Calculated properties

Task: estimate the r²SCAN result for ordered In0.5GaAl0.5PN [Pm].
Answer: calculated band gap 0.56 eV